Crystal, Symmetry, Method, Result
Mn3ZnSeTe3, "P3m1, #156", PET-OMat-S (machine-learned potential), lowest Γ-point phonon frequency excluding acoustic modes (imaginary reported as negative) 27.17 1/cm
ScTa3O9, Pnma, DFT (PBEsol), "lowest Γ-point phonon frequency excluding acoustic modes (imaginary reported as negative) 41.11 1/cm; direction-averaged optical dielectric constant 5.901; n_avg (long-wavelength limit, mean over directions) 2.429"